First-principles data

compound	case	functional	remark	result
a-Ga2O3	Ga atom (with a share of the trapped electrons; neighbours O at 1.91, 2.03, 2.05 and 2.19 Å; nearest metal Ga at 2.51 Å; 1.6 Å from the defect) at an O vacancy (charge 0; the missing O was bonded to 3 Ga; nearest metals Ga at 1.6 Å, Ga at 1.6 Å, Ga at 2.7 Å, Ga at 3.1 Å and Ga at 3.6 Å)	LAK ΔSCF on r²SCAN geometries	not checked against measurements; a learned potential made the glass	Ga 2p core-level shift (CLS) from the mean Ga binding energy in the pristine film -0.38 eV
amorphous GaZnO_x (Ga/Zn = 5/1)	nearest metal to an H on metal at an O vacancy holding two H (charge +2)	LAK ΔSCF on r²SCAN geometries	not checked against measurements; a learned potential made the glass; without the cell's charged background, about 0.2 eV higher per unit of positive charge	mean shift in Ga 2p core-electron binding energy (ΔCEBE) across 8 sites where the atom is gallium, measured from that element's average in the defect-free film 0.32 eV; min. ΔBE(Ga 2p) (8 Ga sites, vs. mean Ga BE of the defect-free film) 0.02 eV; Ga 2p core-level shift (CLS) from the mean Ga 2p BE of the defect-free film, maximum across the 8 sites that are Ga 0.75 eV
amorphous InGaO_x (In/Ga = 1/2)	Ga atom (with a share of the trapped electrons; neighbours O at 1.83, 1.90 and 1.96 Å; nearest metal Ga at 2.41 Å; 2.01 Å from the defect) at an O vacancy (charge 0; the missing O was bonded to 3 Ga; nearest metals Ga at 1.6 Å, Ga at 2.0 Å, Ga at 2.1 Å, In at 3.3 Å and Ga at 3.4 Å)	LAK ΔSCF on r²SCAN geometries	not checked against measurements; a learned potential made the glass; includes a lasting rearrangement of the glass	Ga 2p core-level shift (CLS) from the mean Ga binding energy in the pristine film -0.81 eV
a-InGaZnO4 at a low density of 5.24 g/cm³	Ga atom (with a share of the trapped electrons; neighbours O at 1.87, 1.89 and 1.92 Å; nearest metal Zn at 2.35 Å; 3.46 Å from the defect) at interstitial H (charge -1; as a hydroxyl; nearest metals Zn at 2.6 Å, In at 2.7 Å, Ga at 3.4 Å, Ga at 3.5 Å and Zn at 3.6 Å)	HSE06 ΔSCF on r²SCAN geometries	not checked against measurements; a learned potential made the glass; metals trap two of the electrons, and in HSE06 such forms are almost never as stable as charge +1; includes a lasting rearrangement of the glass; without the cell's charged background, about 0.2 eV higher per unit of positive charge	Ga 2p core-level shift (CLS) from the mean Ga binding energy in the pristine film -0.47 eV